| compound | space group | theory | remark | mixing enthalpy with respect to R3 Zn$_{2}$SnGeO$_{6}$ and R3 Zn$_{2}$SnSiO$_{6}$ [meV atom⁻¹] |
|---|---|---|---|---|
| rhombohedral Zn$_{4}$Sn$_{2}$SiGeO$_{12}$ | R3, No. 146 | r²SCAN | doubtful: it includes the strain energy of another functional's geometry | 2.909 |